Calculated properties

Compound  Symmetry  Method  Result
orthorhombic GeRhV  Pnma, no. 62  HSE06  computed band-gap energy 0.0 eV
tetragonal Ir4La2Sb3Sn  P-4m2, no. 115  r2SCAN  absorptive part ε2 of the interband dielectric function averaged from 800 to 2500 nm 21